{"formula": "pristine amorphous Al₂O₃ surface", "case": "one impact of a neutral 25 eV Ar atom, θ = 0°, aim point 0.1 Å from the topmost Al, impact parameter 0.10 Å to an Al 0.5 Å below the top and 1.69 Å to an O at the top, T = 0 K", "xc": "r2SCAN molecular dynamics", "remark": "not checked against measurements; one trajectory, not a mean; a learned potential made the glass", "kinetic energy of the scattered Ar [eV]": 1.33, "kinetic energy of reflected argon normalised to its impact energy (E/E_0) [%]": 5.3, "polar exit angle θ_f of scattered Ar, measured from the normal [degrees]": 54, "scattering angle of reflected Ar relative to the incident direction [degrees]": 126}
{"formula": "initially clean Si(100)-p(2×2) buckled-dimer surface with F at a coverage of 13.5 × 10¹⁴ cm⁻²", "case": "one impact of a neutral 35 eV Ar atom, impinging along the normal, aimed 0.1 Å from the highest Si, with the line 1.30 Å from an F atom 0.8 Å over the top and 1.50 Å from an F atom 0.6 Å over the top, surface at 0 K", "xc": "r2SCAN molecular dynamics", "remark": "not checked against measurements; one trajectory, not a mean", "kinetic energy of the scattered Ar [eV]": 2.25, "kinetic energy of reflected argon normalised to its impact energy (E/E_0) [%]": 6.4, "polar exit angle θ_f of scattered Ar, measured from the normal [degrees]": 22, "scattering angle of reflected Ar relative to the incident direction [degrees]": 158}
{"formula": "Al(100) without adsorbates", "case": "one impact of a neutral 25 eV Ar atom, incidence along the surface normal, lateral distance 1.06 Å to one Al at the top and 1.96 Å to another Al at the top, slab temperature 0 K", "xc": "r2SCAN molecular dynamics", "remark": "one trajectory, not a mean", "kinetic energy of the scattered Ar [eV]": 1.33, "kinetic energy of reflected argon normalised to its impact energy (E/E_0) [%]": 5.3, "polar exit angle θ_f of scattered Ar, measured from the normal [degrees]": 9, "scattering angle of reflected Ar relative to the incident direction [degrees]": 171}
{"formula": "pristine (100)-oriented Si₀.₅Ge₀.₅ surface with p(2×2)-ordered asymmetric dimers", "case": "one impact of a neutral 50 eV Ar atom, at normal incidence, lateral offsets 0.80 Å from Ge at the top and 1.81 Å from Ge 1.5 Å down from the top, surface at 0 K", "xc": "r2SCAN molecular dynamics", "remark": "not checked against measurements; one trajectory, not a mean", "kinetic energy of the scattered Ar [eV]": 0.57, "kinetic energy of reflected argon normalised to its impact energy (E/E_0) [%]": 1.1, "kinetic energy of the Ge ejected from the front [eV]": 2.35, "exit angle of the Ge ejected from the front (from the normal) [degrees]": 19, "polar exit angle θ_f of scattered Ar, measured from the normal [degrees]": 28, "scattering angle of reflected Ar relative to the incident direction [degrees]": 152}